DFT results

1. diamond cubic silicon, interstitial carbon atom next to substitutional arsenic (C_i–As_Si), M_tot = 0 μ_B at q = +1, M_tot = 1 μ_B at q = 0, metastable state at q = 0: HSE06 mass-weighted structural difference ΔQ = (Σ m_i ΔR_i²)^½ between charge states +1 and 0 1.51 amu^½ Å, maximum displacement of any atom between the q = +1 and q = 0 geometries 0.25 Å
2. Cu (Fm-3m), Mo-N pair (Mo on Cu's site and interstitial N), 108-site supercell, 4.10 Å apart, sharing 1 host neighbour, N beside 6 Cu: r2SCAN (remark: not checked against measurements) E_bind (> 0 attractive, < 0 repulsive) 0.052 eV
3. monoclinic InGaZnO4 (IGZO) (P2/m), indium interstitial (In_i), Ga and Zn ordered in rows, charge +3, on the In site with 6 O at 2.17 to 2.23 Å, atom: Zn with 4 O at 1.92 to 2.03 Å, 1 Zn at 2.36 Å and 1 In at 2.90 Å, part of the defect: r2SCAN ΔSCF (remark: such values missed their lab check, which had only other elements) Zn 2p binding energy shift with respect to the pristine bulk 1.60 eV, initial-state contribution to the Zn 2p core-level shift relative to the perfect crystal 2.09 eV, ΔE_B(Zn 2p) due to final-state effects (vs. the pristine host) -0.49 eV
4. (211) twin boundary in NiSi with the MnP structure: r2SCAN radius of the largest empty sphere, measured to the nearest atom center 2.12 Å
5. an isolated pair of neutral Mg and Al atoms, lowest electronic state found: scalar-relativistic r2SCAN E_HOMO at R = 0.1 Å -2.48 eV, E_HOMO at R = 0.125 Å -2.63 eV, E_HOMO at R = 0.15 Å -2.89 eV, E_HOMO at R = 0.2 Å -3.55 eV, E_HOMO at R = 0.25 Å -4.22 eV, E_HOMO at R = 0.3 Å -4.80 eV
6. a-In–Ga–Zn–O with cation ratio In:Ga:Zn = 1:1:2, O atom (neighbours Ga at 1.89 Å (which has 4 O), Zn at 2.07 Å (5 O), In at 2.21 Å (6 O), In at 2.34 Å (4 O); 3.55 Å from the defect) at an O vacancy holding one H (charge 0; as H on metal; the missing O was bonded to 1 In and 3 Zn; nearest metals Zn at 1.7 Å, In at 1.9 Å, Zn at 2.1 Å, Zn at 2.6 Å and Zn at 3.5 Å): r2SCAN (remark: a learned potential made the glass; it may ionize in a larger cell; this form is never the stable one in HSE06) integrated s spin density within the atom's PAW sphere 0.009 electrons, p-electron spin moment of the atom within its PAW sphere 0.050 electrons
7. substitutional Hf impurity at a lattice site 2.2 Å beneath the (111) surface of Ir: rev-vdW-DF2 (remark: this method missed its lab check on pure metals) ΔE_sub (Hf from Hf(s), Ir to Ir(s)) -3.14 eV, segregation energy E_seg with respect to the same type of site at a depth of 4.4 Å (negative if this site is favoured) -0.66 eV
8. B1-phase GaN with Y occupying 4.17% of cation sites, stress-free, Ga46Y2N48 SQS supercell, one configuration: r2SCAN+rVV10 (remark: this method missed its lab check) ΔE vs. wurtzite (B4) 818.4 meV per formula unit
9. reactant complex of the gas-phase oxidative addition MoCp(CO)(NO) + H2O → MoHCp(OH)(CO)(NO), S = 0: ωB97X-D3(BJ) oxygen–hydrogen distance for the bond that the reaction cleaves 0.97 Å, Mayer bond order of the reaction's scissile O–H bond 0.96, Mo–O separation for the bond created by the reaction 2.27 Å, MBO of the Mo–O bond that forms in the reaction 0.34, Mo–H separation for the bond created by the reaction 2.74 Å, MBO of the Mo–H bond that forms in the reaction 0.00
10. CHC-covered Al-terminated Al3Ta(110), in-plane cell area 1.4 nm²: rev-vdW-DF2 (remark: not checked against measurements; the surface itself rearranges; a forced packing, past saturation) E_f per adsorbate at 12.9 nm⁻² (average, referenced to CH4(g) and H2(g)) 4.13 eV
11. rutile TiO2 with 1 Ti replaced by Be and 1 oxygen vacancy in a supercell of 16 formula units, most stable configuration found, fully relaxed cell, P1 symmetry, parent rutile axes a ≤ b, monodomain response at 0 K and fixed strain: r2SCAN+rVV10 with PBEsol's Born charges and ε∞ (remark: this method missed its lab check; the rutile cell is partly reconstructed; the rutile cell can't hold a distortion that may lower it; the cell is polar, so this may be a frozen ferroelectric's response; undoped rutile TiO2 comes out much too soft) lowest principal static dielectric constant 72.1, second-largest principal static dielectric constant 111, largest principal static dielectric constant 202
12. low-cristobalite SiO2(101) with 4.9 single silanol groups per square nanometre, reaction Zn-O-H* + Hf(NMe2)4 → Zn-O-Hf(NMe2)3* + HNMe2 (next cycle's ligand exchange; following O-H* + ZnMe2 → O-ZnMe* + CH4 and then O-ZnMe* + H2O → O-Zn(OH)* + CH4; the grafted Zn is bonded to one O and one OH of the surface), A = 1.63 nm² per surface cell: rev-vdW-DF2//r2SCAN+rVV10 (remark: not checked against measurements) ΔE_ads before reaction (negative if bound) -1.75 eV, E(separated products) − E(separated reactants) -1.36 eV, pre-desorption reaction energy, from separated reactants to adsorbed products -2.52 eV, desorption energy of the volatile product 1.16 eV
13. wurtzite GaN alloyed with Sc at 33.3% of the cation sites, film orientation (0001), +2% biaxial strain, Ga32Sc16N48 simulation cell, one quasi-random structure: PBEsol (remark: the same calculation in r2SCAN+rVV10 missed its lab check) high-frequency dielectric constant perpendicular to the c axis 6.35, optical dielectric constant along the c-axis 6.58
14. TiN(001)/HfO2(010)/TiN(001) heterostructure with HfO2 in the monoclinic phase, Hf atom (bonded to 4 O at 1.94 to 2.08 Å and 1 F at 2.06 Å; bonded to the added F; 3.4 Å into the monoclinic HfO2(010) from the electrode's outer plane) at interstitial F (2.0 Å into the monoclinic HfO2(010) from the electrode's outer plane) in a stack: r2SCAN ΔSCF (remark: atoms' shifts narrowly missed their lab check; one small model of the interface; the stack has a lower, rebuilt form; includes a wider rearrangement of the stack; atoms move off their sites; a final state screened by an electron from the metal, up to 1 eV under the poorly screened one; the oxide's binding energies are probably too high) ΔE_B(Hf 4f) relative to HfF4 vapor (solid referred to the Fermi level, vapor to the vacuum level) -7.96 eV
15. beta-silicon nitride, aluminum diffusing interstitially, path: the lowest for long-range travel along one line, charge +3: HSE06 (remark: not checked against measurements) lowest principal value of the elastic dipole difference, saddle point minus orientation-averaged ground state (positive = expansive) -0.7 eV, intermediate principal value of the saddle-point elastic dipole tensor relative to the orientation-averaged ground state (positive = expansive) 2.2 eV, maximum eigenvalue of the elastic dipole difference P_saddle − ⟨P_gs⟩, with ⟨ ⟩ the average over orientations (positive = expansive) 2.2 eV
16. gas-phase reaction SnMe3(O2CH) → SnMe3 + O2CH: a collision-limit estimate on ωB97M-V//PBE0-D3(BJ) (remark: not checked against measurements) common logarithm of an upper bound on the high-pressure-limit rate constant in s⁻¹ at 200 °C -27.3, common logarithm of an upper bound on the high-pressure-limit rate constant in s⁻¹ at 300 °C -19.2, common logarithm of an upper bound on the high-pressure-limit rate constant in s⁻¹ at 400 °C -13.5
17. bare Ru(0001) surface, tris(dimethylamino)silane adsorbed on a full inhibitor layer of (dimethylamino)trimethylsilane (bound by SiMe3(NMe2) → SiC5H14N* + ½ H2; 1.9 per nm²), less one molecule per cell,, A = 1.57 nm² per cell: optB88-vdW//r2SCAN+rVV10 (remark: not checked against measurements) molecular adsorption energy (negative if bound) -1.55 eV
18. interstitial H near the interface of amorphous ZrO2 on amorphous Al2O3, 2.2 Å into the amorphous Al2O3 from interface 1, bonded to 1 O at charge +1, bonded to 1 Al at charge -1: HSE06 (remark: one site in one model; the H stays a proton, with its electrons on the stack's own atoms) net spin magnetic moment in charge state 0 1 μB, shortest bond length of the H atom, to O, charge state 0 1.011 Å, IAO atomic charge of H for the defect in charge state 0 0.38 e, max. Hirshfeld spin per atom (Zr, q = 0) 0.34 μB
19. transition state of the gas-phase protolysis Ru(EtCp)(dmpd) + HI → Ru(EtCp)I + Hdmpd, singlet path, step 1 of 2; Hdmpd: 2,4-dimethyl-1,3-pentadiene, dmpd: 2,4-dimethylpentadienyl: ωB97X-D3(BJ) unsigned imaginary frequency ν_i 835 1/cm, length of the additional Ru-H bond between the two reactants 1.83 Å, order of the additional ruthenium-hydrogen bond between the two reacting species from Mayer analysis 0.29, sum of Hirshfeld atomic charges Σq over the fragment from reactant 1 0.45 e
20. Mo(cyclo[CCHCHCHCH])Cp adsorbed on Si-terminated Mo5Si3(110): rev-vdW-DF2 adsorbate net charge from Bader charge analysis -0.06 e, Δφ on adsorption at 1.68 nm² per adsorbate -1.18 eV, largest harmonic frequency of the adsorbed species 3160 1/cm
21. Ta (Im-3m), r2SCAN structure: r2SCAN+SOC + Boltzmann transport with a constant mean free path (remark: the same calculation in r2SCAN missed its lab check) apparent carrier concentration from the magnitude of the mean Hall coefficient at 295 K 6.63 ×10²² cm⁻³, Hall mobility at 295 K divided by the mean free path in nm 2.16 cm2/V·s
22. amorphous HfO2 with 6.7 OH per nm², (dimethylamino)trimethylsilane adsorbed, 1.19 nm² cell: ωB97M-V//r2SCAN+rVV10 (remark: not checked against measurements; one patch of a glass that a learned potential made) molecular adsorption energy (negative if bound) -1.31 eV
23. Mn-doped polar orthorhombic HfO2 (Pca2₁) with Mn on 3.12% of cation sites and charge-compensating vacancies on 1.56% of O sites, stress-free, Hf31MnO63 SQS supercell, one configuration: r2SCAN (remark: not checked against measurements) VRH bulk modulus 215 GPa, shear modulus (Voigt–Reuss–Hill average) 110 GPa
24. BH2Cl adsorbed on the Mo(321) surface: rev-vdW-DF2 (remark: some starts fell apart, so it may be short-lived) ΔE_ZPE upon adsorption 0.03 eV, adsorbate net charge from Bader charge analysis -0.78 e, Δφ on adsorption at 1.11 nm² per adsorbate 0.03 eV, largest harmonic frequency of the adsorbed species 2056 1/cm